{"compound": "LiF surface with (100) orientation", "system": "reaction Li(THF)* + F* → Li vacancy + LiF(THF)(g) at a top Li atom (originally bonded to 5 F), surface unit cell of 1.18 nm²", "method": "ωB97M-V//r2SCAN+rVV10", "remark": "not checked against measurements", "E_des of the etch product [eV]": 3.72}
{"compound": "germanium (Ge)", "system": "(Fᵢ–In_Ge) defect complex, most stable configuration of each charge state", "method": "HSE06", "relaxation volume in charge state 0 [Å3]": 26.2, "lowest (most negative or least positive) strain derivative of the formation energy among defect orientations, (001) biaxial tension, q = 0 [meV/%]": -157, "upper bound over defect orientations of the formation energy change per unit tensile biaxial strain in the (001) plane, defect charge 0 [meV/%]": -149, "dE_f/dε for uniaxial stress ∥ [110] (ε > 0 in tension, q = 0, min. over orientations) [meV/%]": -102, "dE_f/dε for uniaxial stress ∥ [110] (ε > 0 in tension, q = 0, max. over orientations) [meV/%]": -51}
{"compound": "reaction Mo(N(CH3)2)4(NH)* + H* → Mo(N(CH3)2)3(NH)* + HN(CH3)2* on Mo/N-terminated β-Mo2N(001)", "method": "harmonic transition-state theory on RPBE//rev-vdW-DF2", "200 °C forward rate constant per site at unit coverages, log10(k/s⁻¹)": 1.3, "300 °C forward rate constant per site at unit coverages, log10(k/s⁻¹)": 3.5, "400 °C forward rate constant per site at unit coverages, log10(k/s⁻¹)": 5.0, "log10 of the reverse rate coefficient in s⁻¹ per surface site at 300 °C, for unit coverages of the reacting species": -9.4}
{"compound": "HfO₂ (polar orthorhombic, No. 29) doped with V on 12.5% of cation sites and N on 6.25% of anion sites", "system": "relaxed lattice parameters and positions (zero stress), one Hf₂₈V₄O₆₀N₄ SQS, no configurational averaging", "method": "r2SCAN+rVV10", "remark": "not checked against measurements", "average high-frequency dielectric constant ε∞": 5.10}
{"compound": "(OH + H)/Si₀.₅Ge₀.₅(100) (Si–OH and Ge–H on each dimer, alternate sides of the row)", "system": "surface O atom (bonded to Si, and to Zr of the adsorbate; level with the adsorbate-free surface's top heavy atom) beside reacted Zr(NMe2)4 (turned into C8H25N4Zr (with H from the slab, on O)), surface concentration Γ = 0.82 nm⁻²", "method": "r2SCAN ΔSCF on r2SCAN+rVV10 geometries", "remark": "its lab check passed, but had no case like this; one random arrangement of the alloy; other products may be lower", "EB(O 1s) (adsorbate-free surface E_vac = 0, calibrated to one experimental line) [eV]": 534.64}
{"compound": "2-atom Co cluster on the β-Si₃N₄(101̄0) surface with NH₂ and NH groups at 4.5 and 4.5 per nm², respectively", "system": "lowest-energy structure found, unreacted with the surface", "method": "PBEsol", "remark": "the same calculation in r2SCAN+rVV10 missed its lab check; may include a change of the surface itself; an atom lies within the surface", "cluster binding energy per atom vs. separated adatoms on the surface (positive = bound) [eV]": 1.30, "dissociation energy for loss of one atom as an isolated adatom [eV]": 2.61}
{"compound": "Si(100)-(2×1), with one Br on each dimer atom", "system": "one impact of a neutral 25 eV He atom, incident along the normal, aimed at a point 0.1 Å from the highest Si atom, on a line that passes 0.77 Å from Br 2.1 Å above the top and 0.10 Å from Si at the top, slab at 0 K, at the moment of the greatest force on the projectile", "method": "r2SCAN+rVV10 on r2SCAN geometries", "remark": "not checked against measurements; one trajectory, not a mean", "potential energy referenced to the undisturbed surface and a distant projectile [eV]": 14.21}
{"compound": "fluorinated monoclinic HfO2(-111), with 18.3 F per nm²", "system": "one impact of a neutral 50 eV Kr atom, incident along the normal, aimed at a point 0.1 Å from the highest Hf atom, on a line that passes 0.54 Å from F 1.8 Å above the top and 0.10 Å from Hf at the top, slab at 0 K, depths below the host's highest atom, negative above it", "method": "r2SCAN molecular dynamics", "remark": "one trajectory, not a mean", "rise in potential energy 43.8 fs into the simulation [eV]": 19.24, "rise in potential energy 55 fs into the simulation [eV]": 18.23, "rise in potential energy 102.1 fs into the simulation [eV]": 27.14, "rise in potential energy 125.1 fs into the simulation [eV]": 27.76, "rise in potential energy 144.7 fs into the simulation [eV]": 27.54, "rise in potential energy 186 fs into the simulation [eV]": 25.76}
{"compound": "α-cristobalite SiO₂(101) surface with a single-silanol density of 4.9 nm⁻²", "system": "reaction O-SiH2I* + OH → O-SiH2(OH)* + I (ligand's substitution by a radical; following O-H* + SiH2I2 → O-SiH2I* + HI; the grafted Si is bonded to one O of the surface), surface cell area 1.63 nm²", "method": "HSE06-D3(BJ)//r2SCAN+rVV10", "remark": "not checked against measurements; the products apart lie too high, without the free I atom's spin-orbit coupling", "E(separated products) − E(separated reactants) [eV]": -1.96, "desorption energy of the gas-phase product [eV]": 0.26}
{"compound": "a-InGaO (In:Ga = 1:2)", "system": "In atom (bonded to 6 O at 2.05 to 2.28 Å), defect-free quenched configuration #7", "method": "r2SCAN", "remark": "such values missed their lab check, which had only other elements; a learned potential made the glass", "¹¹⁵In quadrupole coupling C_Q (eQV_zz/h) [MHz]": -218, "quadrupolar asymmetry parameter ηQ": 0.77}
{"compound": "an O vacancy with added S near the interface of amorphous HfO2 on amorphous InGaZn4O7", "system": "0.2 Å into the amorphous HfO2 from interface 1", "method": "HISS", "remark": "one site in one model; the passivant doesn't stay bonded at the defect; the defect moves or rebonds away from this site; includes a wider rearrangement of the stack; an unsure charge correction; its depth differs with its charge; the same calculation in HSE06 missed its lab check", "thermodynamic charge-state transition energy (+6/+4) measured from the valence band top of amorphous InGaZn₄O₇ [eV]": 2.68}
{"compound": "aqueous cleavage of the Si-O bond of Si(CH=CH2)(CH3)2-OSiH3 (a cluster model of a silylated oxide or low-k film) by water", "system": "+3 explicit H2O, pure H2O, direct, no adduct", "method": "r2SCAN-D4/SMD//B3LYP-D4", "remark": "this method missed its lab check", "activation free energy at 25 °C (largest rise from the reactants or any earlier minimum) [kJ/mol]": 124.2, "lg(k/s⁻¹) per bond from Eyring theory in pure H2O at 25 °C": -9.0}
{"compound": "sapphire (alumina)", "system": "Mo_Al, charge -1, spin 1, about C3 symmetry, nucleus: Al with 6 O at 1.88 to 2.00 Å, 2.53 Å from the atom with the most spin", "method": "HSE06", "e²qQ/h of ²⁷Al [MHz]": -0.56, "spin-up minus spin-down electron count in the atom's Voronoi cell [electrons]": -0.006, "PAW-sphere s spin population of the atom [electrons]": -0.002, "net p-electron spin within the atom's projector augmented-wave sphere [electrons]": -0.002, "d-orbital spin population in the atom's PAW sphere [electrons]": -0.001}
{"compound": "Zn-Se cleavage TS with OH⁻ in water, Zn(OH)(H₂O)₂-SeH cluster model of ZnSe", "system": "3 further explicit waters, etchant at 1 mol/L, hydrolysis; at this point: Zn-O forms and Zn-Se breaks", "method": "B3LYP-D4/C-PCM", "r(Zn–Se_leaving) [Å]": 3.471, "imaginary frequency magnitude [1/cm]": 40, "forming Zn–O bond distance [Å]": 2.128, "bond angle between the attacking and departing groups [°]": 162}
{"compound": "quartz-type germanium dioxide", "system": "Y_Ge, charge +2, spin 3/2, about C1 symmetry, nucleus: Ge with 4 O at 1.74 to 1.79 Å, 1.79 Å from the atom with the most spin", "method": "DD-PBE0 on HSE06 geometries", "remark": "a lower, rearranged state exists; a state with opposed spins is lower; the ground state is unsure", "spin-up minus spin-down electron count in the atom's Voronoi cell [electrons]": -0.008}
{"compound": "a-InZnO (In:Zn = 1:2)", "system": "O atom (bonded to 4 Zn; 3.23 Å from the defect) at an O vacancy (charge +2; the missing O was bonded to 4 Zn; nearest metals Zn at 2.0 Å, Zn at 2.1 Å, Zn at 2.3 Å, Zn at 2.5 Å and Zn at 3.5 Å)", "method": "HSE06 on r2SCAN geometries", "remark": "such values missed their lab check; a learned potential made the glass; includes a lasting rearrangement of the glass", "NQCC C_Q for ¹⁷O [MHz]": -1.69}
{"compound": "vitreous SnO₂", "system": "one triplet O2 molecule, at rest in the lowest-energy site of one cell, centered 2.3 Å from the nearest atom of the pristine glass, shortest O–O contact 2.39 Å", "method": "r2SCAN+rVV10", "remark": "a learned potential made the glass; the search can miss sites where the gas takes an electron or reacts", "ω_harm of the guest (highest mode, fixed host) [1/cm]": 1580, "2nd highest guest harmonic frequency in the frozen-host approximation [1/cm]": 250, "3rd largest harmonic wavenumber of the guest species with the host immobilized [1/cm]": 230, "4th highest harmonic vibrational wavenumber of the guest in the rigid glass [1/cm]": 200, "5th highest harmonic vibrational wavenumber of the guest in the rigid glass [1/cm]": 150, "6th highest harmonic vibrational wavenumber of the guest in the rigid glass [1/cm]": 120}
{"compound": "NbOI₂-type monolayer of TaOBrI (Br above, I below)", "system": "paraelectric reference structure, lattice constants of the ferroelectric phase", "method": "r2SCAN", "remark": "not checked against measurements; it has no polar well", "E_rel (reference: polar structure) [meV per 8-atom cell]": 0.01}
{"compound": "amorphous In-Ga-Zn-O (In:Ga:Zn = 3:1:1)", "system": "In atom (bonded to 5 O at 2.07 to 2.18 Å), defect-free quenched configuration #6", "method": "r2SCAN", "remark": "such values missed their lab check, which had only other elements; a learned potential made the glass", "¹¹⁵In quadrupole coupling C_Q (eQV_zz/h) [MHz]": 114, "quadrupolar asymmetry parameter ηQ": 0.48}
{"compound": "Si on a Ru site at the Σ7 (321)[1̄11] symmetric tilt grain boundary of CsCl-structured RuAl", "system": "Ru-site substitution at the loosest site, GB area per solute 1.00 nm²", "method": "r2SCAN", "remark": "not checked against measurements", "E_seg relative to a substitutional site in bulk RuAl (negative if bound) [eV]": -0.02}
{"compound": "GaN(0001) with 75% OH and 25% H₂O on the top-layer Ga sites", "system": "surface O atom (bonded to H and Ga; accepting an H bond from N, donating an H bond to O; level with the adsorbate-free surface's top heavy atom) beside reacted aniline (turned into C6H8N (with H from the slab, with no bond to the surface)), surface concentration Γ = 0.95 nm⁻²", "method": "r2SCAN+rVV10", "remark": "the slab has an unscreened polarization field; the surface is metastable, as it has a lower form; other products may be lower", "bond distance R(O–H) [Å]": 0.98, "bond distance R(O–Ga) [Å]": 1.83, "length of the hydrogen bond donated to oxygen, measured between H and the acceptor [Å]": 1.79, "H···A hydrogen-bond length (accepted from N) [Å]": 1.44}
{"compound": "a-InGaO (In:Ga = 2:1)", "system": "In atom (bonded to 5 O at 2.07 to 2.25 Å), defect-free quenched configuration #6", "method": "r2SCAN", "remark": "such values missed their lab check, which had only other elements; a learned potential made the glass; the sign means little, as η is near 1", "¹¹⁵In quadrupole coupling C_Q (eQV_zz/h) [MHz]": -175, "quadrupolar asymmetry parameter ηQ": 0.93}
{"compound": "reaction AlCpCl* → AlCl* + (Cp)* on Al-terminated D023-ZrAl3(110)", "method": "harmonic transition-state theory on RPBE//rev-vdW-DF2", "log10(k1/s⁻¹), forward step, T = 200 °C": 9.3, "log10(k1/s⁻¹), forward step, T = 300 °C": 9.8, "log10(k1/s⁻¹), forward step, T = 400 °C": 10.2, "log10 of the reverse rate coefficient in s⁻¹ per surface site at 300 °C, for unit coverages of the reacting species": 10.1}
{"compound": "amorphous In-Ga-Zn-O (In:Ga:Zn = 3:2:1)", "system": "O atom (bonded to 3 In; 3.97 Å from the defect) at interstitial H (charge -1; as H on metal; nearest metals In at 1.9 Å, In at 2.2 Å, In at 2.7 Å, In at 2.8 Å and Ga at 2.9 Å)", "method": "HSE06 on r2SCAN geometries", "remark": "such values missed their lab check; a learned potential made the glass; usually not the lowest form at this charge", "NQCC C_Q for ¹⁷O [MHz]": 4.67}
{"compound": "near-interface oxygen vacancy in a-La₂O₃/a-SiO₂", "system": "site in the amorphous SiO₂ film, 0.3 Å off interface 1, bonds to 2 lanthanum and 1 silicon", "method": "TASK", "remark": "one site in one model; shallow levels aren't counted", "stable charge state at the VBM of amorphous La₂O₃ [e]": 2, "equilibrium charge state at EF = EC in a-La₂O₃ [e]": 0.00}
{"compound": "B1 lead sulfide", "system": "Au_Pb", "method": "DD-RSH-CAM", "shortest Au–S bond length, q = -1 [Å]": 2.34, "displacement of Au from the lattice site in charge state -1 [Å]": 1.35}
{"compound": "a-GaZnO (Ga:Zn = 1:2)", "system": "O atom (bonded to 1 Ga and 2 Zn; 3.38 Å from the defect) at an O vacancy (charge 0; the missing O was bonded to 3 Ga; nearest metals Ga at 1.4 Å, Ga at 1.7 Å, Ga at 2.4 Å, Zn at 3.4 Å and Zn at 3.7 Å)", "method": "r2SCAN", "remark": "not checked against measurements; a learned potential made the glass; includes a lasting rearrangement of the glass; with the core hole its sign may differ", "initial-state oxygen 1s core-electron binding energy minus its mean value in the film without defects [eV]": -0.20, "initial-state O 1s core-level shift (CLS) from the same atom's binding energy in the pristine structure [eV]": -0.29}
{"compound": "atomic N on Cp-precovered Rh(111) (1.9 Cp/nm²)", "system": "1.57 nm² surface supercell", "method": "rev-vdW-DF2", "remark": "this method missed its lab check on clean surfaces; the clean surface's cell may differ in width", "adsorption energy relative to that on the clean surface (positive = destabilized) [eV]": 0.01}
{"compound": "IGZO (InGaZnO₄)", "system": "primary knock-on oxygen atom, layered, ordered Ga/Zn sites, lattice constants b < a < c, 2 Ga + 2 Zn neighbours, 182 atoms, T = 0 K, PKA direction [0.39 -1 -0.17], 62° from the nearest bond direction, impact parameter 0.5 Å on the O atom 4.2 Å along the path, single run with E_PKA = 14.3 eV", "method": "r2SCAN molecular dynamics", "remark": "may be off, as a trajectory didn't conserve energy well", "PKA displacement at t = 2.57 fs [Å]": 0.34, "PKA displacement at t = 4.29 fs [Å]": 0.55, "PKA displacement at t = 6.03 fs [Å]": 0.77, "PKA displacement at t = 8.74 fs [Å]": 1.08, "PKA displacement at t = 12.58 fs [Å]": 1.50, "PKA displacement at t = 19.1 fs [Å]": 2.08}
{"compound": "MgZnO₂ (Pmc21) with 6.25% of the Mg sites occupied by Hf (1.3×10²¹ cm⁻³)", "system": "neutral dopants arranged periodically in an ordered alloy, fixed undoped r2SCAN cell, without spin-orbit interaction", "method": "LAK on r2SCAN geometries", "remark": "not checked against measurements", "Fermi level position above the CBM [eV]": 1.509}
{"compound": "1:2:2 reaction of gaseous Ni(PF₃)₄, SiHCl₃ and H₂ yielding one formula unit of solid NiSi₂ plus 4 PF₃(g) and 6 HCl(g)", "method": "rev-vdW-DF2", "remark": "this method missed its lab check, putting depositions too far uphill", "free energy of reaction, ΔGr, at 300 °C and a partial pressure of 1 bar for each gas [eV]": 0.66, "free energy of reaction, ΔGr, at 400 °C and a partial pressure of 1 bar for each gas [eV]": -0.08}
{"compound": "HfZrO4", "space_group": "Pc", "system": "Sc on Hf's site next to Ta on Hf's site, an ordered alloy, in its lowest form at each charge", "method": "HSE06", "remark": "the supercell may bias an open shell's anisotropy; not checked against measurements", "ε(+1/0) − E_VBM at ΔV/V = -1.5% (hydrostatic) [eV]": 0.580, "ε(+1/0) − E_VBM at ΔV/V = +1.5% (hydrostatic) [eV]": 0.601, "CTL (+1/0) referenced to the valence band edge, -2% in-plane biaxial strain on (001) [eV]": 0.608, "CTL (+1/0) referenced to the valence band edge, +2% in-plane biaxial strain on (001) [eV]": 0.590, "(+1/0) charge transition level above the VBM at -1% strain under uniaxial stress along [100] [eV]": 0.587, "(+1/0) charge transition level above the VBM at +1% strain under uniaxial stress along [100] [eV]": 0.592}